Calculated properties

At the DD-PBE0 on HSE06 geometries level, Si on N's site next to a vacancy of N in β-Si3N4 (space group P63/m) (charge -1, spin 1/2, on the N site with 3 Si at a mean 1.74 Å and the N site with 3 Si at a mean 1.74 Å, about C1 symmetry, nucleus: N with 3 Si at 1.71 to 1.76 Å, 1.76 Å from the atom with the most spin) (remark: this charge is never the stable one) shows an a_iso(¹⁴N) of 5.79 MHz, a dipolar hyperfine coupling T of ¹⁴N (A∥ = A_iso + 2T) of 1.14 MHz, a ¹⁴N NQCC of -2.55 MHz and a Voronoi atomic spin population ρ of 0.023 electrons. According to HSE06 hybrid DFT, a native nitrogen interstitial (N_i) in α-GaN (charge +1, spin 1, about Cs symmetry, nucleus: N with 4 Ga at 1.91 to 1.96 Å, 2.87 Å from the atom with the most spin, mean of 4 alike) has an a_iso(¹⁴N) of 3.42 MHz, a dipolar hyperfine coupling T of ¹⁴N (A∥ = A_iso + 2T) of 0.89 MHz, a ¹⁴N NQCC of 0.49 MHz, an asymmetry parameter of the electric-field-gradient (EFG) tensor of 0.87, a Voronoi atomic spin population ρ of 0.030 electrons and a s-projected spin magnetization within the atom's PAW sphere of 0.003 electrons.